freestanding (11-20)-oriented α-Al2O3 (corundum structure, R-3c) film 6 cation layers thick, indexing cell: 4.8 × 4.8 × 13.0 Å, in-plane lattice: relaxed, reference area: as cut, surfaces: bare by r2SCAN+rVV10 (remark: not checked against measurements) => ECN of cation layer 1 from each surface, averaged over the two sides 4.5, ECN of cation layer 2 from each surface, averaged over the two sides 5.7, ECN of cation layer 3 from each surface, averaged over the two sides 5.8
free-standing (-101) slab of monoclinic (P21/c) Hf0.5Zr0.5O2 with 8 cation layers, alternating Hf and Zr planes, 1 O adsorbed as peroxide on each surface per 35 Å² cell by r2SCAN+rVV10 (remark: not checked against measurements) => effective co-ordination number of cation layer 1, counting inwards from the face whose vacuum level is higher 5.6, effective co-ordination number of cation layer 2, counting inwards from the face whose vacuum level is higher 6.8, effective co-ordination number of cation layer 3, counting inwards from the face whose vacuum level is higher 6.7, effective co-ordination number of cation layer 4, counting inwards from the face whose vacuum level is higher 6.7, effective co-ordination number of cation layer 5, counting inwards from the face whose vacuum level is higher 6.7, effective co-ordination number of cation layer 6, counting inwards from the face whose vacuum level is higher 6.7
a free-standing (100) film of 6 cation layers cut from antipolar orthorhombic (Pbca) ZrO2, indexed on a 10.1 × 5.3 × 5.1 Å cell, with 2 NH3 taken up on each face per 27 Å² cell by r2SCAN+rVV10 (remark: not checked against measurements) => ECN of cation layer 1 from each surface, averaged over the two sides 6.6, ECN of cation layer 2 from each surface, averaged over the two sides 6.8, ECN of cation layer 3 from each surface, averaged over the two sides 6.9
(210) slab in vacuum with 16 cation layers cleaved from bulk rock-salt MgO (space group Fm-3m), pristine surface by r2SCAN+rVV10 (remark: not checked against measurements) => ECN of cation layer 1 from each surface, averaged over the two sides 3.9, ECN of cation layer 2 from each surface, averaged over the two sides 4.9, ECN of cation layer 3 from each surface, averaged over the two sides 5.8, ECN of cation layer 4 from each surface, averaged over the two sides 6.0, ECN of cation layer 5 from each surface, averaged over the two sides 6.0, ECN of cation layer 6 from each surface, averaged over the two sides 6.0